Computed values

With r2SCAN on HSE06 geometries, we obtain for a pair made of Si on the Hf site and Y on the Hf site in ferroelectric orthorhombic HfO2 (charge 0, spin 1/2, about C1 symmetry, nucleus: O with 1 Si at 1.71 Å and 3 Hf at 2.28 to 2.72 Å, 2.53 Å from the atom with the most spin) (remark: a lower, rearranged state exists; the electron may be partly the host's own) an oxygen-17 quadrupole coupling constant (QCC) of -4.30 MHz and a Voronoi spin population of the atom of 0.032 electrons.
With r2SCAN on HSE06 geometries, we obtain for a pair made of La on the Hf site and N on the O site in Hf1 O4 Zr1 (Pc) (polar orthorhombic phase, Hf and Zr in alternate (001) planes, charge +1, spin 1/2, on the O site with 2 Hf and 2 Zr at a mean 2.19 Å, about C1 symmetry, nucleus: O with 2 Hf at 2.03 to 2.21 Å and 1 Zr at 2.13 Å, 2.64 Å from the atom with the most spin) (remark: this charge is never the stable one) an oxygen-17 quadrupole coupling constant (QCC) of 1.61 MHz and a Voronoi spin population of the atom of 0.032 electrons.